Calculated properties

When Nb2Fe3Co [P63/mmc] is calculated with MACE-MPA-0 (machine-learned potential) (remark: without LO-TO splitting), the top optical phonon is 270 cm⁻¹.
When MgErIr4 [F-43m] is calculated with MACE-MPA-0 (machine-learned potential) (remark: without LO-TO splitting), the top optical phonon is 232 cm⁻¹.
We ran GGA-PBEsol on Ti3MnFe2 [P4/mmm] (remark: without LO-TO splitting) and found that its top optical phonon is 370 cm⁻¹.
We ran GGA-PBEsol on Pb4CaO5 [I4/m] (remark: without LO-TO splitting) and found that its top optical phonon is 514 cm⁻¹.
We ran GGA-PBEsol on Li2MgCdBi2 [P-4m2] (remark: without LO-TO splitting) and found that its top optical phonon is 297 cm⁻¹.
We ran GGA-PBEsol on rock-salt YN [Fm-3m] (-1.6% biaxial strain in the (110) plane) (remark: without LO-TO splitting) and found that its top optical phonon is 248 cm⁻¹.
When MgPbSnTe3 [P3m1] is calculated with GGA-PBEsol (remark: without LO-TO splitting), the top optical phonon is 196 cm⁻¹.
We ran rVV10 on Pb2As2S3Po2 [P-3m1] (remark: without LO-TO splitting) and found that its top optical phonon is 232 cm⁻¹.